{"compound": "KBaLaWO₆", "space_group": "No. 216", "method": "r2SCAN", "bulk modulus [GPa]": 129}
{"compound": "luzonite-type InGa3P4", "space_group": "P-43m", "method": "r2SCAN+rVV10", "density [g/cm³]": 4.35, "energy above competing phases [meV/atom]": 24, "cohesive energy [eV/atom]": 3.69}
{"compound": "Li₄HgBi₃", "space_group": "No. 123", "system": "(103) slab", "method": "r2SCAN+rVV10", "surface energy [J/m²]": 0.51}
{"compound": "As₂TeS₂", "space_group": "No. 12", "system": "(101) slab", "method": "r2SCAN+rVV10", "surface energy [J/m²]": 0.22}